Computed values

With r2SCAN+rVV10, we obtain for layered hexagonal phase of GaN with a scandium cation fraction of 33.3%, constrained to stay flat (in-plane lattice fixed to that of wurtzite (0001) at +2% biaxial strain, one Ga$_{32}$Sc$_{16}$N$_{48}$ special quasirandom structure) a mean atomic charge of Ga from Bader analysis of 1.68 e, a mean atomic charge of Sc from Bader analysis of 1.89 e and a mean atomic charge of N from Bader analysis of -1.75 e.
Calculations on In-doped wurtzite GaN with In on 33.3% of cation sites ((0001) film, -2% epitaxial strain, one Ga$_{32}$In$_{16}$N$_{48}$ SQS supercell) with r2SCAN+rVV10 yield a mean atomic charge of Ga from Bader analysis of 1.66 e, a mean atomic charge of In from Bader analysis of 1.56 e and a mean atomic charge of N from Bader analysis of -1.63 e.
Calculations on monoclinic P21/c ZrO$_2$ co-doped with Ga (3.12%) and Nb (3.12%) on the cation sublattice (0 GPa, Zr$_{30}$GaNbO$_{64}$ quasirandom supercell, single configuration) with r2SCAN+rVV10 yield a mean atomic charge of Ga from Bader analysis of 2.02 e, a mean atomic charge of Zr from Bader analysis of 2.68 e, a mean atomic charge of Nb from Bader analysis of 2.87 e and a mean atomic charge of O from Bader analysis of -1.33 e.
Calculations on layered hexagonal phase of GaN with a dysprosium cation fraction of 25%, constrained to stay flat (0 GPa, Ga$_{36}$Dy$_{12}$N$_{48}$ quasirandom supercell, single configuration) with r2SCAN+rVV10 yield a mean atomic charge of Ga from Bader analysis of 1.64 e, a mean atomic charge of Dy from Bader analysis of 1.90 e and a mean atomic charge of N from Bader analysis of -1.71 e.
With r2SCAN+rVV10, we obtain for rock salt Al0.75Sc0.25N with Ga on 50% of the cation sites (stress-free, one quasi-random Ga24Sc12Al12N48 cell) a mean atomic charge of Ga from Bader analysis of 1.72 e, a mean atomic charge of Sc from Bader analysis of 1.92 e, a mean atomic charge of Al from Bader analysis of 2.52 e and a mean atomic charge of N from Bader analysis of -1.97 e.
With r2SCAN+rVV10, we obtain for layered hexagonal phase of GaN with a lanthanum cation fraction of 8.33%, constrained to stay flat (in-plane lattice fixed to that of wurtzite (0001) at +1% biaxial strain, one Ga$_{44}$La$_4$N$_{48}$ special quasirandom structure) a mean atomic charge of Ga from Bader analysis of 1.67 e, a mean atomic charge of La from Bader analysis of 1.85 e and a mean atomic charge of N from Bader analysis of -1.68 e.
With r2SCAN+rVV10, we obtain for Ga-substituted AlN in the zinc blende structure, with a Ga cation site fraction of 83.3% (0 GPa, Ga$_{40}$Al$_8$N$_{48}$ quasirandom supercell, single configuration) a mean atomic charge of Ga from Bader analysis of 1.65 e, a mean atomic charge of Al from Bader analysis of 2.49 e and a mean atomic charge of N from Bader analysis of -1.79 e.
With r2SCAN+rVV10, we obtain for Gd-substituted Ga$_{0.75}$Sc$_{0.25}$N in the zinc blende structure, with a Gd cation site fraction of 4.17% (0 GPa, Ga$_{34}$Sc$_{12}$Gd$_2$N$_{48}$ quasirandom supercell, single configuration) a mean atomic charge of Ga from Bader analysis of 1.62 e, a mean atomic charge of Sc from Bader analysis of 1.88 e, a mean atomic charge of Gd from Bader analysis of 1.87 e and a mean atomic charge of N from Bader analysis of -1.70 e.
Calculations on magnesium and tantalum co-doped GaN, hexagonal BN-like polymorph with planarity enforced, 33.3% and 16.7% of cation sites respectively (0 GPa, Ga$_{24}$Mg$_{16}$Ta$_8$N$_{48}$ quasirandom supercell, single configuration) with r2SCAN+rVV10 yield a mean atomic charge of Ga from Bader analysis of 1.69 e, a mean atomic charge of Ta from Bader analysis of 2.55 e, a mean atomic charge of Mg from Bader analysis of 1.71 e and a mean atomic charge of N from Bader analysis of -1.84 e.
With r2SCAN+rVV10, we obtain for ZrO$_2$ (polar orthorhombic Pca2₁) doped with Ga on 6.25% of the cation sublattice and charge-balanced by vacancies on 1.56% of O sites ((111) film, +1% epitaxial strain, one Zr$_{30}$Ga$_2$O$_{63}$ SQS supercell) a mean atomic charge of Ga from Bader analysis of 2.00 e, a mean atomic charge of Zr from Bader analysis of 2.69 e and a mean atomic charge of O from Bader analysis of -1.34 e.
With r2SCAN+rVV10, we obtain for layered hexagonal (held flat) GaN with Lu on 25% of the cation sites (stress-free, one quasi-random Ga36Lu12N48 cell) a mean atomic charge of Ga from Bader analysis of 1.66 e, a mean atomic charge of Lu from Bader analysis of 1.96 e and a mean atomic charge of N from Bader analysis of -1.74 e.
Calculations on rock salt-type GaN:Y (4.17% of cations) (0 GPa, Ga$_{46}$Y$_2$N$_{48}$ quasirandom supercell, single configuration) with r2SCAN+rVV10 yield a mean atomic charge of Ga from Bader analysis of 1.74 e, a mean atomic charge of Y from Bader analysis of 2.03 e and a mean atomic charge of N from Bader analysis of -1.76 e.